| formula | symmetry | case | method | remark | result |
|---|---|---|---|---|---|
| gas-phase ion-pair formation e⁻ + AuMe3(PMe3) → AuMe3⁻ + PMe3⁺ + e⁻ | - | - | r²SCAN-D4//ωB97X-D3(BJ) | not checked against measurements | thermochemical threshold at 0 K 8.16 eV |
| w-Al₀.₆₇Sc₀.₃₃N:(Hf,C) with Hf substituting 4.17% of cations and C substituting 4.17% of anions | - | 0 GPa, Al₃₀Sc₁₆Hf₂C₂N₄₆ quasirandom supercell, single configuration, one polar domain | DFT (LDA) | not checked against measurements | stress-form piezoelectric constant (e33) 3.28 C/m2; stress-form piezoelectric constant (e31) -0.85 C/m2; stress-form piezoelectric constant (e15) -0.21 C/m2; effective e31 of a clamped film -3.54 C/m2 |
| gallium nitride | - | Li_Ga-Ge_Ga pair, Cs-symmetric defect, net charge -1 | PBEsol at r²SCAN's lattice | - | ⟨d(Li–N)⟩ over 4 N neighbors of the defect Li 2.032 Å |
| indium gallium oxide (amorphous, 1 In per 5 Ga) | - | Ga atom (neighbours O at 1.83, 1.83, 1.90 and 1.93 Å; nearest metal Ga at 2.82 Å; 3.17 Å from the defect) at interstitial H (charge +1; as a hydroxyl; nearest metals Ga at 2.5 Å, Ga at 2.5 Å, Ga at 2.7 Å, Ga at 2.8 Å and Ga at 3.1 Å) | HSE06 ΔSCF on r²SCAN geometries | not checked against measurements; a learned potential made the glass; without the cell's charged background, about 0.2 eV higher per unit of positive charge | ΔBE(Ga 2p) relative to the Ga mean in the defect-free film 0.55 eV |
| aluminum nitride | - | V_N defect, Q = 0, S = 1/2, point group ~Cs | PBEsol on HSE06 geometries | - | net unpaired spin on all aluminum atoms combined 0.71 electrons; net unpaired spin on all nitrogen atoms combined 0.29 electrons |
| monoclinic HfO2 | P21/c | interstitial C, charge +1, spin 1/2, about C1 symmetry, nucleus: C with 2 O at 1.41 to 1.42 Å and 2 Hf at 2.32 to 2.39 Å, part of the defect and with the most spin | hybrid DFT (HSE06) | - | isotropic ¹³C hyperfine coupling constant 122 MHz; anisotropic ¹³C HFC A_aniso (A∥ = A_iso + 2A_aniso) 67.3 MHz; N↑ − N↓ in the atom's Voronoi cell 0.613 electrons; s-projected spin magnetization within the atom's PAW sphere 0.028 electrons; l = 1 component of the spin population in the atom's PAW sphere 0.335 electrons |
| Mo monomer on Ta(110) with a quarter of the first-layer atoms replaced by Ni | - | - | DFT (PBEsol) | the added element's arrangement is assumed | ΔEex (exchange with a surface atom) -0.890 eV |
| O2 adsorbed on Ru(0001) precovered with 1.9 chd per nm² | - | 1.59 nm² cell, chd: 1,3-cyclohexadiene | RPBE//rev-vdW-DF2 | the same calculation in rev-vdW-DF2 missed its lab check on clean surfaces; an adsorbed state may be short-lived; only a state on top of the layer, and a chemisorbed one may have been missed | adsorption energy (negative values indicate binding) -0.02 eV |